We ran rev-vdW-DF2 on CH3C(CH2)NCHCHNC(CH3)CH3 adsorbed on Al-terminated NiAl(100) (remark: this method missed its lab check) and found that its ΔE_form with CH4, NH3 and H2 gases as the energy reference is 4.88 eV.

When interstitial hydrogen close to the interface between Si3N4 and GaN(1-100) (2.2 Å into the GaN from interface 2, bonded to 1 N at charge +1, bonded to 3 Ga at charge -1, Fermi level at the VBM of GaN, against H2 molecules) is calculated with HISS (remark: one site in one model; its rebonding leaves an atom further out short of a bond; not checked against measurements), the defect formation energy in charge state +1 is -1.75 eV.

We ran r2SCAN+rVV10//rev-vdW-DF2 on CH3CHI adsorbed on the Rh(111) surface with 1.9 preadsorbed EtCp ligands per nm² (1.57 nm² cell) (remark: the same calculation in rev-vdW-DF2 missed its lab check on clean surfaces; the slab's lower magnetic state isn't used) and found that its ΔE_form with CH4, HI and H2 gases as the energy reference is 0.92 eV.

We ran optB88-vdW//rev-vdW-DF2 on the cyclo[CCHCH2CH2CHCHCH2CH] surface species on platinum (111) (remark: the same calculation in rev-vdW-DF2 missed its lab check) and found that its reaction energy of formation from gaseous CH4 and gaseous H2 is 6.72 eV.

We ran HSE on interstitial hydrogen close to the interface between Al2O3 and Al0.25Ga0.75N(0001) (4.6 Å into the amorphous Al2O3 from interface 2, the N face, (000-1), of Al0.25Ga0.75N against Al2O3, bonded to 1 O at charge +1, bonded to 2 Al at charge -1, Fermi level at the VBM of Al0.25Ga0.75N, against H2 molecules) (remark: one site in one model; its depth differs with its charge; not checked against measurements) and found that its defect formation energy in charge state +1 is -2.46 eV.

We ran r2SCAN+rVV10//rev-vdW-DF2 on CH adsorbed on silicon-terminated NiSi2(111) after deposition of 15.6 at./nm² of silicon (1.15 nm² cell) (remark: the same calculation in rev-vdW-DF2 missed its lab check on clean surfaces; the surface itself rearranges; an adsorbed state may be short-lived) and found that its reaction energy of formation from gaseous CH4 and gaseous H2 is 2.18 eV and its ΔΔE_ads vs. clean surface (positive = weaker binding) is 0.06 eV.

We ran HISS on N-on-O substitutional defect near the amorphous Al2O3/amorphous InGaZn4O7 heterointerface (6.4 Å into the amorphous InGaZn4O7 from interface 1, at a site bonded to 1 Ga + 1 In + 2 Zn, Fermi level at the VBM of amorphous InGaZn4O7, against N2 molecules and O2 molecules) (remark: one site in one model; includes a wider rearrangement of the stack; not converged with the cell's size; not checked against measurements) and found that its defect formation energy in charge state +4 is -2.99 eV and its defect formation energy in charge state +3 is -1.34 eV.

We ran rev-vdW-DF2 on SiH3SiH2 adsorbed on the Si-terminated (112) surface of tetragonal WSi2 precovered with Si at 9.6 nm⁻² (1.24 nm² cell) (remark: this method missed its lab check on clean surfaces; the surface itself rearranges) and found that its reaction energy of formation from gaseous SiH4 and gaseous H2 is -0.90 eV and its ΔΔE_ads vs. clean surface (positive = weaker binding) is 0.06 eV.

We ran rev-vdW-DF2 on NH2 adsorbed on Ru(0001) precovered with 6.9 CH3 per nm² (1.02 nm² cell) (remark: this method missed its lab check on clean surfaces) and found that its reaction energy of formation from gaseous NH3 and gaseous H2 is -0.22 eV and its ΔΔE_ads vs. clean surface (positive = weaker binding) is 0.53 eV.

We ran RPBE//rev-vdW-DF2 on Rh(C2H4) adsorbed on Al/Rh-terminated RhAl(110) precovered with 4.0 Al(CH3) per nm² (1.01 nm² cell) (remark: the same calculation in rev-vdW-DF2 missed its lab check on clean surfaces) and found that its reaction energy of formation from solid rhodium, gaseous CH4 and gaseous H2 is 1.59 eV and its ΔΔE_ads vs. clean surface (positive = weaker binding) is -0.74 eV.

When SiH3 on the (321) surface of molybdenum precovered with 3.0 (CH3)3CN species per nm² (1.67 nm² cell) is calculated with RPBE//rev-vdW-DF2 (remark: the same calculation in rev-vdW-DF2 missed its lab check on clean surfaces; the layer has a lower arrangement that the search missed; the search may have missed a lower arrangement of the layer), the reaction energy of formation from gaseous SiH4 and gaseous H2 is -1.72 eV.

When an O vacancy in amorphous In-Ga-Mg oxide (In:Ga:Mg = 1:1:1) (mean over 6 sites with 1 In + 1 Ga + 1 Mg around the O site, Fermi level at the conduction band minimum, against ½O2) is calculated with HSE (remark: a learned potential made the glass; not checked against measurements), the formation energy in charge state +2 is 4.50 eV.